With r2SCAN meta-GGA, we obtain for SrCd₆Zn₂Ag₂ in Amm2, #38 a density of states within about 0.4 eV of the Fermi energy of 0.365 states/eV per atom, a Hill-averaged shear modulus G_H of 17.60 GPa, an isotropic Young's modulus in the Voigt–Reuss–Hill (VRH) scheme of 48.04 GPa, a Hill-averaged Poisson ratio of 0.365, a longitudinal sound velocity v_l (polycrystalline) of 3.276 km s⁻¹ and a polycrystalline transverse sound velocity of 1.511 km s⁻¹.